Calculated properties

Q: What does HSE06 ΔSCF give for an O atom (bonded to 3 Al at 1.78 to 1.84 Å; 3.4 Å from the defect's centre; 4.6 Å into the amorphous Al2O3 from the other interface) at an O vacancy (charge +2; 5.2 Å into the amorphous Al2O3 from the interface) in a stack of amorphous Al2O3 with an amorphous ZrO2 overlayer (remark: atoms' shifts narrowly missed their lab check; one small model of the interface; includes a wider rearrangement of the stack)?
A: The ΔBE (O 1s, same atom, with defect minus without) is 1.76 eV.

Task: estimate the HSE06 ΔSCF on r2SCAN geometries result for an O atom (neighbours Ga at 1.98 Å (which has 4 O), Zn at 2.11 Å (4 O), In at 2.12 Å (5 O), Ga at 2.22 Å (5 O); 2.39 Å from the defect) at an O vacancy (charge 0; the missing O was bonded to 3 In and 1 Ga; nearest metals In at 1.5 Å, Ga at 1.8 Å, In at 2.3 Å, In at 2.4 Å and Zn at 3.0 Å) in amorphous multicomponent oxide with In, Ga and Zn cations in a mole ratio of 3:1:2 (remark: not checked against measurements; a learned potential made the glass; it may ionize in a larger cell).
Answer: O 1s binding energy relative to the average for oxygen in the defect-free film -0.02 eV

Q: What does r2SCAN ΔSCF give for C on O's site next to Zn on In's site in bixbyite In2O3 [Ia-3] (charge +3, on the In site with 6 O at 2.13 to 2.23 Å, atom: O with 1 C at 1.29 Å and 2 In at 2.28 to 2.35 Å, 1.3 Å from the defect) (remark: such values missed their lab check)?
A: The O 1s core-level shift (CLS) referenced to the ideal bulk crystal is 3.40 eV, the O 1s initial-state CLS vs. defect-free bulk is 2.79 eV and the core-hole screening component of the oxygen 1s XPS chemical shift vs. the defect-free crystal is 0.61 eV.

Task: estimate the HSE06 ΔSCF on r2SCAN geometries result for an O atom (neighbours Ga at 1.89 Å (which has 5 O), Ga at 2.00 Å (5 O), In at 2.18 Å (7 O), In at 2.29 Å (6 O)) in amorphous InGaO_x (In/Ga = 1/1) (defect-free, quenched sample 8) (remark: not checked against measurements; a learned potential made the glass).
Answer: O 1s binding energy relative to the average for oxygen in the defect-free film -0.13 eV

Q: What does r2SCAN ΔSCF on HSE06 geometries give for an O atom (bonded to 2 Si at 1.57 to 1.78 Å with an angle of 152°; 2.3 Å from the defect's centre; 5.6 Å into the amorphous SiO2 from the interface) at interstitial H (charge -1; 4.5 Å into the amorphous SiO2 from the interface) in a stack of amorphous Al2O3 on amorphous SiO2 (remark: atoms' shifts narrowly missed their lab check; one small model of the interface)?
A: The ΔBE (O 1s, same atom, with defect minus without) is -2.67 eV.

Q: What does HSE06 ΔSCF on r2SCAN geometries give for an O atom (neighbours Zn at 1.94 Å (which has 4 O), In at 2.04 Å (4 O), In at 2.10 Å (5 O); 3.88 Å from the defect) at interstitial H (charge -1; as H on metal; nearest metals Zn at 1.7 Å, In at 1.8 Å, Zn at 2.7 Å, Zn at 2.8 Å and Zn at 3.0 Å) in amorphous multicomponent oxide with In, Ga and Zn cations in a mole ratio of 2:1:3 (remark: not checked against measurements; a learned potential made the glass; usually not the lowest form at this charge; includes a lasting rearrangement of the glass; without the cell's charged background, about 0.2 eV higher per unit of positive charge)?
A: The O 1s binding energy relative to the average for oxygen in the defect-free film is -0.49 eV.

Q: What does PBEsol ΔSCF on r2SCAN+rVV10 geometries give for an O atom (bonded to H and C; donating an H bond to O) of intact adsorbed HCOOH on bare β-Ga2O3(010) (coverage 0.73 per nm²) (remark: not checked against measurements; the surface is metastable, as it has a lower form; at best metastable, as a reacted form is lower; a bond of the surface opens)?
A: The binding-energy shift ΔE_b of the O 1s photoemission peak, taking O attached to both H and C in gas-phase HCOOH as zero is -2.95 eV.

Task: estimate the PBEsol ΔSCF on HSE06 geometries result for an O atom (bonded to 2 Si at 1.61 to 1.67 Å with an angle of 131°; 3.4 Å from the defect's centre; 2.7 Å into the amorphous SiO2 from the interface) at an O vacancy with added 2 F (charge 0; 0.1 Å into the amorphous SiO2 from the interface) in a stack of HfO2 (monoclinic, (001) orientation) on SiO2 (amorphous) (remark: atoms' shifts narrowly missed their lab check; one small model of the interface; atoms move off their sites).
Answer: ΔBE (O 1s, same atom, with defect minus without) -0.03 eV, initial-state O 1s binding energy shift relative to the same atom in the defect-free structure -0.15 eV and ΔE_B^final(O 1s), screening term only, vs. the same atom without the defect 0.12 eV